## intermetallic Li4Mg in C2/m, (001)-plane biaxial strain: -3%
PBEsol results
distance from lithium to the furthest atom in its first coordination sphere: 3.677 angstrom
lattice strain Δd/d0 of the (001) planes: 2.450 %

## Li6F5Br in P2/m, at 4 GPa
PBE results
distance from lithium to the furthest atom in its first coordination sphere: 2.257 angstrom
volume strain εV: -8.744 %